First-principles data

- gaseous CF3CH=CHF, name: (E)-1,3,3,3-tetrafluoropropene: G0W0@ωB97X-D3(BJ)//ωB97X-D3(BJ) (remark: not checked against measurements) ionisation energy of occupied level 17, counted from the highest, degenerate levels grouped 41.1 eV